| Compound | Space group | Case | Functional | Result |
|---|---|---|---|---|
| trigonal MoAl2ScO6 | P-3m1 | - | r2SCAN+U | largest atomic moment 1.80 μB; magnetisation 0.00 T; lead of parallel spins over the best other order -72 meV per magnetic atom |
| zircon-type HfSiO4 | - | gap: HSE06 | the Bethe-Salpeter equation (on r2SCAN's bands) | binding energy of the lowest singlet exciton by the Bethe-Salpeter equation 1.205 eV; separation of the lowest singlet from the first that isn't dark 0.000 meV; height of the lowest singlet exciton above the lowest triplet 124.9 meV |